Computed values

ordered W0.5Mo0.5Si2 (Cmmm) by GGA-PBEsol → average volume per atom 13.3 Å^3/atom
Pb4SnS5(11-20) surface (R-3m), film 6.3 angstroms in thickness by GGA-PBE → electron affinity χ 3.86 eV
c-Si(111) surface, H-terminated 15.7 Å slab by GGA-PBE → VBM depth below vacuum 4.76 eV
Zn3SO2(110) surface (Cmc21), film 5.1 angstroms in thickness by MACE-MPA-0 (machine-learned potential) → E_surf 0.52 J/m2